Simulation summary

a free-standing (101) film of 6 cation layers cut from tetragonal (P42/nmc) Hf0.5Zr0.5O2, indexed on a 3.6 × 3.6 × 5.2 Å cell, Hf and Zr in alternate planes, bare, doped with 1 La for Hf and 1 interstitial H per 45 Å² cell, dopants in the outermost cation layer | r2SCAN on r2SCAN+rVV10 geometries (remark: not checked against measurements) | E_sol (from H2O and hexagonal La2O3, releasing m-HfO2): -2.416 eV per La | change in E_vac(dopant side) − E_vac(far side) due to doping: -1.22 eV
free-standing (001) slab of monoclinic (P21/c) HfO2 with 6 cation layers, 2×1 cell, bare, doped with 2 La for Hf and 1 O vacancy per 53 Å² cell, dopants in the middle layers | LDA on r2SCAN+rVV10 geometries (remark: not checked against measurements; the doped film is only metastable) | solution energy (hexagonal La2O3 consumed, monoclinic HfO2 formed): 0.967 eV per La | absolute difference in vacuum-level step between the doped and undoped films: 0.55 eV